* one oxygen atom introduced into the amorphous Cu50Zr50 structure, in one cell, at the most stable site, with nearby atoms Zr 2.26, Zr 2.26, Zr 2.30, Zr 2.34, Zr 2.37, Zr 2.40 Å away, without zero-point energy: PBEsol on rescaled r2SCAN geometries (remark: not checked against measurements; a site's energy may be too low, if the glass itself settled; a most stable site has a host atom moved to another place, and a lower one may have been missed; a learned potential made the glass) solution energy at the most stable site (per atom, from triplet O2 gas) -5.69 eV